DFT results

- orthorhombic Ba₃ZrTiSnO₉ (Amm2, orthorhombic): LDA (remark: doubtful: it includes the strain energy of another functional's geometry) ΔE_mix vs. Cmmm Ba₃Ti₂SnO₉ and Cmmm Ba₃Zr₂SnO₉ 3.440 meV/atom